B2GP-PLYP-D3(BJ)//ωB97X-D3(BJ) gives the gas-phase ion-pair formation e⁻ + Mo(CO)2(PMe3) → Mo(CO)(PMe3)⁻ + CO⁺ + e⁻ (remark: not checked against measurements; a ground state's spin is unsure) a thermodynamic threshold (T = 0 K) of 16.35 eV.
B2GP-PLYP-D3(BJ)//ωB97X-D3(BJ) predicts that the gas-phase ion-pair formation e⁻ + PMe2(NCO) → PMe(NCO)⁺ + CH3⁻ + e⁻ (remark: not checked against measurements) has a thermodynamic threshold (T = 0 K) of 10.85 eV.
PBE0-D3(BJ)//ωB97X-D3(BJ) gives the gas-phase dissociative ionization e⁻ + Mo(CO)2(CNMe) → Mo(CO)(CNMe) + CO⁺ + 2 e⁻ (CNMe: methyl isocyanide) (remark: not checked against measurements; a ground state's spin is unsure) a thermodynamic threshold (T = 0 K) of 16.63 eV.
B2GP-PLYP-D3(BJ)//ωB97X-D3(BJ) predicts that the gas-phase ion-pair dissociation e⁻ + TaCl2(OH) → TaCl(OH)⁺ + Cl⁻ + e⁻ (remark: not checked against measurements; a ground state's spin is unsure) has a thermodynamic threshold (T = 0 K) of 8.65 eV.